Computed values

saddle point for the gas-phase SiHCl2F + HF → SiCl2F2 + H2 protonolysis reaction, via the spin-singlet route by ωB97X-D3(BJ) => H-H distance (forming bond) 1.00 Å, H-H Mayer bond order (forming bond) 0.41
reactant complex of the gas-phase protolysis MoH2Cp2 + HBr → MoHCp2Br + H2, singlet state by ωB97X-D3(BJ) => H-H distance (bond that the reaction forms) 1.64 Å, H-H Mayer bond order (bond that the reaction forms) 0.05
the transition state of the gas-phase protolysis SiHI2N(CH3)2 + HI → SiI3N(CH3)2 + H2, singlet path by ωB97X-D3(BJ) => H-H distance (forming bond) 0.88 Å, H-H Mayer bond order (forming bond) 0.48